Compound & Case & Method & Remark & Result \\
\hline
greenockite (cadmium monosulfide) & point defect Mg_Cd, chemical potentials referenced to the elemental phases & rev-vdW-DF2 with HSE06 band edges & not checked against measurements & defect formation enthalpy with the Fermi energy at midgap -1.74 eV; equilibrium charge state for a mid-gap Fermi level 0.00 e \\
first transition state in the aqueous cleavage of the Si-Si bond of SiF3-SiH3 (a cluster model of silicon) by HF2⁻ & 3 further explicit waters, etchant at 1 mol/L, associative path; at this point: Si-F forms & B3LYP-D4/C-PCM & - & length of the Si–Si bond to the leaving group 2.320 Å; modulus of the imaginary frequency ω_i 136 cm-1; forming Si–F bond distance 2.290 Å; angle between the forming bond and the leaving-group bond 76 deg \\
amorphous indium gallium zinc oxide with an atomic ratio of In:Ga:Zn = 4:2:3 & O atom (neighbours Ga at 1.82 Å (which has 4 O), In at 2.06 Å (5 O), In at 2.15 Å (5 O)), pristine, quenched model 4 & LAK ΔSCF on r2SCAN geometries & not checked against measurements; a learned potential made the glass & O 1s BE shift vs. mean O BE of the defect-free film 0.09 eV \\
isolated Cu adatom at an Ni-alloyed B-type step edge on Cu(111) (Ni in alternate edge sites) & - & r2SCAN+rVV10 & this method missed its lab check on metal adatoms; the added element's arrangement is assumed & adsorption energy at the step foot, relative to the free atom (negative = bound) -3.914 eV \\